Sr4Bi2O (I4/mmm) was studied in PBEsol+D3(BJ), where its electron effective mass equals 0.08 m_e.

In2Ga2Al3N7 (Cm) was studied in GGA-PBEsol, where its electron effective mass equals 0.18 m_e.

Within GGA-PBEsol, rhombohedral Cd$_2$Pb$_2$Se$_5$Sn (R-3m) (remark: doubtful: the gap is so narrow that the bands may be inverted) is found to have an electron effective mass of 0.18 m_e.

Within r2SCAN+D3(BJ), triclinic Al$_3$GaTe$_{10}$ (P1) is found to have an electron effective mass of 0.46 m_e.

tetragonal AsAu$_2$O$_8$P (P-4) was studied in rSCAN (remark: doubtful), where its electron effective mass equals 5.99 m_e.

trigonal Ba$_2$CdO$_2$S$_2$Zn (P3m1) was studied in GGA-PBEsol, where its electron effective mass equals 0.25 m_e.

Within r2SCAN+D3(BJ)-ATM, monoclinic Br$_5$Na$_3$Rb$_2$ (C2/m) is found to have an electron effective mass of 0.36 m_e.

Within r²SCAN, tetragonal Al$_2$Se$_4$Te (I4/m) is found to have an electron effective mass of 0.72 m_e.